Formula  Space group  Case  Functional  Remark  Result
Si (silicon)  Fd-3m, #227  Fe on an interstitial site at the Shockley partial with a 90° angle between Burgers vector and dislocation line, Burgers vector 1/6⟨112⟩, line along ⟨110⟩, glide plane (111), core structure: glide set, with the double-period reconstruction, one defect per 15.4 Å of line  HSE06 on r2SCAN geometries  not checked against measurements  most stable charge state (at the core, Fermi level at mid-gap) 1 e; most stable charge state (in the bulk, Fermi level at mid-gap) 1 e; transition level above the bulk valence band (+1/0, at the core) 0.73 eV; transition level above the bulk valence band (+1/0, in the bulk) 0.75 eV
bare RuAl(110)  -  surface Ru atom (bonded to 6 Al and 4 Ru, and to S of the adsorbate; 0.1 Å above the adsorbate-free surface's top heavy atom; one of 2 alike) beside intact adsorbed EtSH, coverage 1.00 per nm²  RPBE ΔSCF on r2SCAN+rVV10 geometries  its lab check passed, but had no case like this; at best metastable, as a reacted form is lower  core-level Ru 3d5/2 binding-energy shift (relative to the substrate's own line) 0.20 eV
isolated neutral He–Ti diatomic system  -  lowest electronic state found, relative to the separate atoms  scalar-relativistic r2SCAN  not checked against measurements  interaction energy (0.05 Å apart) 8932.0 eV; interaction energy (0.07 Å apart) 5683.4 eV; interaction energy (0.1 Å apart) 3380.9 eV; interaction energy (0.125 Å apart) 2392.5 eV; interaction energy (0.15 Å apart) 1783.6 eV; interaction energy (0.2 Å apart) 1092.8 eV
electron-impact fragmentation of TaO2 gas into the cation TaO⁺ and the atomic anion O⁻  -  -  B2GP-PLYP-D3(BJ)//ωB97X-D3(BJ)  not checked against measurements  thermochemical threshold energy at 0 K 13.37 eV
MeSO3H adsorbed on hydroxylated α-Al2O3(0001), with 15.3 bridging OH per nm²  -  coverage 0.73 per nm², intact  r2SCAN+rVV10  at best metastable, as a reacted form is lower in r2SCAN+rVV10  shortest hydrogen bond (O-H···O, from the surface's H to the acceptor) 2.20 Å; largest change in S-O bond length on adsorption 0.014 Å
clean Cu(111) surface  -  reaction HfCp(NMe2)3 → Hf(C5H5)(NMe2)2* + NMe2* (HfCp(NMe2)3 = (cyclopentadienyl)tris(dimethylamido)hafnium) at a full inhibitor layer of acetylacetone (enol) (bound by Hacac → C5H7O2* + ½ H2; 2.7 per nm²), less one molecule per cell,, 1.48 nm² cell  r2SCAN+rVV10  an unconfirmed saddle; the inhibitors move aside, over an unknown barrier  Bader charge of the reacting Hf atom at the transition state 2.23 e; Bader charge of the reacting N atom at the transition state -1.13 e
one Cu atom on suspended single-layer 1H-WSe2 with two adjacent Se2 double vacancies, each an empty column  -  -  r2SCAN+rVV10  this method missed its lab check  binding energy (at its deepest site, against the free atom, positive if bound) 3.45 eV; energy relative to the free atom (at the transition state for passing through) -2.24 eV; energy relative to bulk Cu (at its deepest site) 0.68 eV; energy relative to bulk Cu (at the transition state for passing through) 1.89 eV; energy relative to an adatom on the pristine sheet (at its deepest site) -2.13 eV; energy relative to an adatom on the pristine sheet (at the transition state for passing through) -0.92 eV
NiSi (nickel monosilicide)  Pnma, #62  isolated [010] wire in vacuum, 0.6 nm in diameter,, 8 atoms per repeat, as Ni4Si4, 300 K, current along the wire, by projection on atomic spheres  r²SCAN  -  share of the ballistic conductance (on the undercoordinated atoms) 96.0 %
CH3CH2C(O)CHCHCHCH* + O* → CH3CHC(O)CHCHCHCH* + OH* on Rh(111)  -  -  harmonic transition-state theory on r2SCAN+rVV10//rev-vdW-DF2  the same calculation in rev-vdW-DF2 missed its lab check on barriers; the barrier may be too low, as DFT didn't follow the whole path; the slab's lower magnetic state isn't used  log10 of the forward rate constant in s⁻¹ (200 °C, per site at unit coverages) 3.6; log10 of the forward rate constant in s⁻¹ (300 °C, per site at unit coverages) 5.2; log10 of the forward rate constant in s⁻¹ (400 °C, per site at unit coverages) 6.3; log10 of the backward rate constant in s⁻¹ (300 °C, per site at unit coverages) 2.2
SiO2(101) (α-cristobalite, single SiOH: 4.9 nm⁻²)  -  Hf atom (in C12H15Hf; bonded to H and 10 C, and to O of the surface) of the adsorbed product of the step O-Hf(MeCp)2(OMe)* → O-HfH(MeCp)2* + H2C=O (earlier: Hf(MeCp)2Me(OMe) binds at O-H and loses Me as CH4), coverage 0.61 per nm²  r2SCAN+rVV10  the product may have lower forms  bond length Hf-H 1.87 Å; shortest bond length Hf-C 2.45 Å; longest bond length Hf-C 2.56 Å; bond length Hf-O (to the surface) 1.97 Å; height above the adsorbate-free surface's top heavy atom 1.9 Å
Ta(110) with 3.3 Cl per nm² on its terrace  -  etch step *TaCl4 + *Cl → TaCl5(g) (the Ta is an adatom, and takes Cl from the terrace), 1.23 nm² cell  RPBE//r2SCAN+rVV10  not checked against measurements  reaction energy (to the separated products) 2.83 eV
Ru (ruthenium)  P6_3/mmc, #194  B at a vacancy trap site, vacancies in equilibrium, under 1 bar each of B2H6 and H2, if no compound forms  r²SCAN  not checked against measurements  log10 of the solubility in B atoms per host atom (100 °C) -18.9; log10 of the solubility in B atoms per host atom (400 °C) -7.4; log10 of the solubility in B atoms per host atom (800 °C) -2.0
freestanding (100)-oriented nonpolar Pbcn ZrO2 thin film with a thickness of 6 cation layers  -  indexed on a 5.0 × 5.6 × 5.2 Å cell, with 1 H2O taken up on each face per 29 Å² cell  r2SCAN+rVV10  not checked against measurements; the Pbcn crystal isn't quite a minimum; sensitive to the arrangement of H  magnitude of the difference between its faces' vacuum levels 0.00 eV; change in ionisation energy from the bare film (from the bulk band edge, mean of both faces) -0.93 eV
gaseous tert-butanol (tBuOH)  -  C atom (bonded to O and 3 C), isolated molecule  r2SCAN on r2SCAN+rVV10 geometries  -  Bader charge of C (ground state) 0.56 e; Bader charge of C (with the core hole, counting its charge) -0.56 e
alpha-germanium telluride  R3m, #160  Ba_Ge  r2SCAN+rVV10  -  Bader charge of the Ba atom (defect charge 0) 1.32 e
monoclinic HfO2  P21/c  Lu on Hf's site, net spin 2 μB at charge +1 and 1 μB at charge 0  DD-r2SCAN  the same atoms are lower as another defect; the host itself traps this carrier about as well  transition level above valence band (+1/0) 0.75 eV; transition level below conduction band (+1/0) 5.83 eV
gaseous AlMe(OSiH3)  -  name: methyl(siloxo)aluminium  binary-encounter-Bethe (BEB) theory on Hartree-Fock orbitals with an ωB97M-V threshold  not checked against measurements  total electron-impact ionization cross section at 50 eV 11.0 Å²; total electron-impact ionization cross section at 70 eV 11.4 Å²; total electron-impact ionization cross section at 100 eV 10.9 Å²; total electron-impact ionization cross section at 200 eV 8.40 Å²; total electron-impact ionization cross section at 500 eV 4.83 Å²; total electron-impact ionization cross section at 1000 eV 2.90 Å²
wurtzite-type Al0.75Sc0.25N(0001) capacitor with Zr-terminated ZrN(111) electrodes at zero bias  -  8 cation planes thick, ordered alloy with zigzag chains of the rarer cation, rock-salt ZrN strained to fit the film, abrupt single-domain model  LDA on r2SCAN+rVV10 geometries  the same calculation in r2SCAN+rVV10 missed its lab check; a band edge is near the Fermi level in r2SCAN+rVV10, so carriers may spill into the film; includes any change in the interface's bonding  change in the electron barrier on polarization switching (pointing away from the electrode minus toward it) -1.03 eV
amorphous In-Ga oxide (In:Ga = 1:1)  -  Ga atom (bonded to 4 O at 1.82 to 1.89 Å) (the higher in coupling of 2 such), defect-free, quenched sample 1  LAK on r2SCAN geometries  such values missed their lab check; a learned potential made the glass  quadrupole coupling C_Q of ⁷¹Ga 13.7 MHz
interstitial F in amorphous In-Ga-Zn oxide (In:Ga:Zn = 1:3:2)  -  at a site where it rests at charge -1 as a fluoride ion, with F bonded to Ga at 2.04 Å, In at 2.24 Å, Fermi level at the conduction band minimum, against ½F2  DD-PBE0  a learned potential made the glass; not checked against measurements; one site in one model  formation energy (charge -1) -4.08 eV
Cl on O's site in amorphous InGaZnO4 of low density (5.24 g/cm³)  -  at an O site originally bonded to Ga at 1.84 Å, Ga at 1.84 Å, Zn at 2.04 Å, Fermi level at the conduction band minimum, against ½Cl2 and ½O2  HSE06  a learned potential made the glass; not checked against measurements; one site in one model  formation energy (charge +1) 1.92 eV; formation energy (charge -1) 3.39 eV
interstitial N in a stack of amorphous HfO2 between W(110) electrodes with 6.2 more O per nm²  -  1.3 Å from the electrode's outer plane at interface 1, 8.8×10¹³ per cm²  r²SCAN  one site in one model  number of Bader electrons that the electrode gains from the defect -1.33; length of the N atom's shortest bond, to W 2.07 Å; Bader charge of the N atom -1.64 e
the gas-phase ligand exchange Sc(MeCp)3 + AlH3 → ScH(MeCp)2 + AlH2(MeCp)  -  -  collision-limit rate theory on ωB97M-V//ωB97X-D3(BJ)  not checked against measurements; no saddle was found, and the real rate may be far lower; the pair may be trapped as a complex  log10 of an upper bound on the reaction probability per collision (100 °C, high-pressure limit) -0.2; log10 of an upper bound on the reaction probability per collision (200 °C, high-pressure limit) -0.1
(0001)-oriented β-Si3N4 covered by NH2 and NH species at respective areal densities of 6.0 and 6.0 per nm²  -  etch step (*N)2(*NH)Zr(NH2) + HCl(g) → (*N)2(*NH)ZrCl + NH3(g) (HCl replacing NH2; Zr in place of the reacting Si atom; the site also has a dative bond to *NH), 1.50 nm² cell  r2SCAN+rVV10  the saddle covers only a later part of the step; the saddle may be that of another motion; so low a frequency is only rough  lower bound on the transition state's imaginary frequency 113 cm-1
amorphous Ga-Zn oxide (Ga:Zn = 2:1)  -  O atom (bonded to 2 Ga and 1 Zn; 3.26 Å from the defect) at interstitial H (charge -1; as a hydroxyl; nearest metals Zn at 2.4 Å, Zn at 2.5 Å, Zn at 2.6 Å, Zn at 2.8 Å and Ga at 2.8 Å)  LAK on r2SCAN geometries  such values missed their lab check; a learned potential made the glass; metals trap two of the electrons, and in HSE06 such forms are almost never as stable as charge +1; includes a lasting rearrangement of the glass  quadrupole coupling C_Q of ¹⁷O 5.34 MHz
originally adsorbate-free diamond(100) with rows of non-buckled dimers in 2×1 order, with 15.8 O nm⁻² added by adsorption  -  removal of one surface atom as CO2(g), 1.01 nm² cell  HSE06//r2SCAN+rVV10  not checked against measurements; a rebuilt layer, which a real surface needn't reach; an upper bound; r2SCAN+rVV10's magnetism here may be an artefact  removal energy (at the easiest site found, with any ligands taken from the surface) 3.59 eV
InGaZnO4 (space group R3m) doped with 3.1×10²¹ cm⁻³ Sn on 25% of the Ga sites  -  crystal with Ga and Zn in separate layers, periodic array of neutral dopants, at the undoped r2SCAN lattice, no spin-orbit coupling  LAK on r2SCAN geometries  the same calculation in HSE06 missed its lab check  optical effective mass of the electrons 0.676 m_e; unscreened plasma energy 2.50 eV
S at the Σ5 (210)[001] symmetric tilt grain boundary in bcc Mo  -  substituting for Mo on the boundary plane, one solute atom per 0.89 nm²  r²SCAN  this method missed its lab check  segregation energy from a substitutional site in bulk Mo (negative if bound) -2.68 eV
C vacancy near the interface of SiO2 on 4H-SiC(11-20)  -  2.2 Å into the 4H-SiC from interface 2, at a site bonded to 4 Si, Fermi level at the VBM of 4H-SiC, against graphite  HISS  one site in one model; the defect moves or rebonds away from this site; a charge may be bound only by the small cell; not checked against measurements  formation energy (charge -1) 6.17 eV
gas-phase reaction Zr(NiPr2)(OMe)3 → Zr(NHiPr)(OMe)3 + propene  -  -  ωB97M-V//PBE0-D3(BJ)  not checked against measurements  activation enthalpy at 298 K (one step) 271.6 kJ/mol; Gibbs energy of activation at 298 K and 1 bar (one step) 277 kJ/mol; Gibbs energy of activation at 500 K and 1 bar (one step) 279 kJ/mol; Gibbs energy of activation at 700 K and 1 bar (one step) 281 kJ/mol
reaction (MeCp)* → cyclo[C(CH2)CHCHCHCH]* + H* on Pt(111)  -  -  harmonic transition-state theory on r2SCAN+rVV10//rev-vdW-DF2  the same calculation in rev-vdW-DF2 missed its lab check on barriers  log10 of the forward rate constant in s⁻¹ (200 °C) 6.9; log10 of the forward rate constant in s⁻¹ (300 °C) 8.0; log10 of the forward rate constant in s⁻¹ (400 °C) 8.8; log10 of the backward rate constant in s⁻¹ (300 °C, per site at unit coverages) 2.8
adsorbed WOBr2 on W(110)  -  -  RPBE//rev-vdW-DF2  the same calculation in rev-vdW-DF2 missed its lab check on binding energies; some starts fell apart, so it may be short-lived  harmonic free energy of adsorption at 10 Pa (200 °C) -2.05 eV; harmonic free energy of adsorption at 10 Pa (300 °C) -1.75 eV; harmonic free energy of adsorption at 10 Pa (400 °C) -1.45 eV